Computed values

Mg at the Σ19(331)[1-10] STGB in fcc Cu, solute on the Cu site 2.3 Å away from the interface plane, boundary area of 1.11 nm² per solute atom
functional: r²SCAN
remark: this method missed its lab check
segregation energy from a substitutional site in bulk Cu (negative if bound): -0.35 eV